When hexagonal PtNi2Cu [P-6m2, No. 187] is calculated with PBE, the formation enthalpy is 0.04 eV atom⁻¹.
When TiMoN2 [Cc] is calculated with MACE-MPA-0 (machine-learned potential), the formation enthalpy is -0.94 eV atom⁻¹.
When tetragonal TlLaTa2O7 [P4/mmm, No. 123] is calculated with PBE (remark: doubtful: it includes the strain energy of another functional's geometry), the formation enthalpy is -2.82 eV atom⁻¹.
When trigonal SnSSe [P3m1, No. 156] is calculated with LDA, the formation enthalpy is -0.40 eV atom⁻¹.
We ran PBEsol on tetragonal MgMnSe2 [I4_1/amd, No. 141] (remark: doubtful: it includes the strain energy of another functional's geometry) and found that its formation enthalpy is -0.81 eV atom⁻¹.
We ran PBE on Cu2NiTe3 [P-6m2] and found that its formation enthalpy is 0.02 eV atom⁻¹.
We ran PBE on monoclinic RbMg4ScAs4 [P2/m, No. 10] (remark: doubtful: it includes the strain energy of another functional's geometry) and found that its formation enthalpy is -0.67 eV atom⁻¹.
We ran PBEsol on rhombohedral KBiO2 [R-3m, No. 166] (remark: doubtful: it includes the strain energy of another functional's geometry) and found that its formation enthalpy is -1.49 eV atom⁻¹.